According to r2SCAN+rVV10, ordered La3GeTe1.5S0.5 (No. 12) has a S 3p partial density of states at the Fermi level per eV per S atom of 0.032.
According to r2SCAN meta-GGA, AlHfAu2 (No. 194) has an Au 5d partial density of states at the Fermi level per eV per Au atom of 0.13, a Hf 5d partial density of states at the Fermi level per eV per Hf atom of 0.92 and an Al 3p partial density of states at the Fermi level per eV per Al atom of 0.41.
At the r2SCAN meta-GGA level, ZnNi12Sb3 (No. 123) shows a Ni 3d partial density of states at the Fermi level per eV per Ni atom of 0.72, a Zn 3d partial density of states at the Fermi level per eV per Zn atom of 0.005, a Sb 5s partial density of states at the Fermi level per eV per Sb atom of 0.014 and a Sb 5p partial density of states at the Fermi level per eV per Sb atom of 0.32.
According to r2SCAN meta-GGA, ZnAgCa2 (No. 11) has a Ca 3d partial density of states at the Fermi level per eV per Ca atom of 0.61, an Ag 4d partial density of states at the Fermi level per eV per Ag atom of 0.031 and a Zn 3d partial density of states at the Fermi level per eV per Zn atom of 0.005.